According to RPBE//r2SCAN+rVV10, the HBr/α-Al2O3(1-102) adsorption system (6.6 molecules nm⁻², initially clean surface) (1.22 nm² slab cell) (remark: a rebuilt layer, which a real surface needn't reach) has a shift of the vacuum level from the unmodified surface (against the potential deep in the slab) of 1.83 eV.

At the rev-vdW-DF2//r2SCAN+rVV10 level, a rearranged form of bare β-Si3N4(0001), after adsorbing 4.0 H per nm² (1.50 nm² cell) shows a shift of the vacuum level from the unmodified surface (against the potential deep in the slab) of -0.98 eV.

At the HSE06//r2SCAN+rVV10 level, AlN(10-10) terminated by one OH per top Al and one H per top N, loaded with 6.5 HCl/nm² (0.93 nm² slab cell) (remark: a rebuilt layer, which a real surface needn't reach; the starting surface has a lower form) shows a shift of the vacuum level from the unmodified surface (against the potential deep in the slab) of -0.82 eV.

According to rev-vdW-DF2//r2SCAN+rVV10, a rearranged form of hydroxylated tetragonal SrTiO3(001), SrO-ended, with OH that bridge two Sr and lattice OH, after replacing 3.3 OH per nm² by F (1.21 nm² cell) has a shift of the vacuum level from the unmodified surface (against the potential deep in the slab) of 1.15 eV.